Simulation summary

* ZrRhCuSi2 in F222: LDA calculated band gap 0.00 eV
* (100)-oriented SrRh2SiAs surface in I4mm, tetragonal, 8.2 Å film: r²SCAN mean nearest-neighbour distance 2.487 Å, slab thickness between the outermost nuclei 6.817 Å, min. internuclear distance 2.244 Å
* Ni3CuAl4 in Im-3m, Zn substituting for Al, 1 in 16: HISS DOS near E_F (about ±0.4 eV) 0.245 states/eV per atom
* ScRu2Ga2 in P4/mbm, tetragonal, Sn_{Ga}, 1 in 12: r²SCAN+D3(BJ)-ATM DOS near E_F (about ±0.4 eV) 0.399 states/eV per atom
* W5Mo in P4/mmm, tetragonal: MACE-MPA-0 (machine-learned potential) average volume per atom 16.0 A^3/atom
* Fe4Co4Ni5 in I4/m, tetragonal: r²SCAN E_form -0.07 eV atom⁻¹
* In3La2YGa3 in Amm2, orthorhombic: BEEF-vdW DOS near E_F (about ±0.4 eV) 0.618 states/eV per atom, ΔE_mix vs. P-62m InYGa and P-62m InLaGa 2.560 meV per atom
* aluminum arsenide: r²SCAN unit-cell parameter a 5.678 Å; vs measured: a = 5.661 Å (zincblende, 298 K)
* MgHf2In in P4/mmm, tetragonal: MS0 DOS near E_F (about ±0.4 eV) 0.799 states/eV per atom
* Hf2Te3Se3 in Pm, monoclinic: rev-vdW-DF2 E_form -0.89 eV atom⁻¹
* Li3Ba2TaN4 in C2/c, (001) surface, 14.4 Å film: GGA-PBEsol E_vac − E_CBM 1.36 eV
* WCrO4 in Cmmm, orthorhombic, Mo_{W}, 1 in 4: r²SCAN+rVV10 (remark: not the ground state; doubtful: the cells may differ in a second way, such as a distortion that only some of them made, so their differences needn't come from the stated change) substitution energy 0.05 eV
* NpAsS in P4/nmm, tetragonal, As_{i}^{0}, 24-atom cell: GGA-PBEsol DOS near E_F (about ±0.4 eV) 1.698 states/eV per atom, spin polarization near the Fermi level 84.74 %, total spin magnetic moment of the cell 27.74 Bohr magnetons, largest atomic spin magnetic moment 3.240 Bohr magnetons
* chalcopyrite MgSnSb2, Ga_{Sn}, 1 in 10: HSE06 (remark: doubtful: the k-mesh, or the interpolation on it, may be too coarse) calculated largest E_g near the Fermi energy 1.003 eV
* La2Co2Si in R-3m, rhombohedral, v_{La}^{0}, 35-atom cell, from the pure elements: r²SCAN ΔE_f 2.35 eV
* coesite (silica), Li_{Si} (site 1 of 2), 1 in 8: mBJ total spin magnetic moment of the cell 3 Bohr magnetons, largest atomic spin magnetic moment 0.776 Bohr magnetons